First-principles data

Formula  Case  Method  Remark  Result
(2×2)-O/Ru(0001) (0.25 ML, hcp hollow)  surface Ru atom (bonded to 2 H, O and 9 Ru; 1.1 Å below the adsorbate-free surface's top heavy atom) beside reacted SiH4 (split into SiH2 (on Ru) and 2 × H (on Ru)), surface concentration Γ = 0.99 nm⁻²  RPBE ΔSCF on r²SCAN+rVV10 geometries  its lab check passed, but had no case like this; other products may be lower  Ru 3d5/2 binding energy (referenced to the Fermi level, calibrated to one measured line) 279.98 eV; Ru 3d5/2 relative binding energy (substrate line set to zero) -0.02 eV
clean RuAl(110)  surface Ru atom (bonded to 6 Al and 4 Ru, and to O of the adsorbate; level with the adsorbate-free surface's top heavy atom) beside intact adsorbed Ti(OMe)4, surface concentration Γ = 1.00 nm⁻²  r²SCAN ΔSCF on r²SCAN+rVV10 geometries  its lab check passed, but had no case like this; its calibration, in a metal, may not carry over  Ru 3d5/2 binding energy (referenced to the Fermi level, calibrated to one measured line) 278.84 eV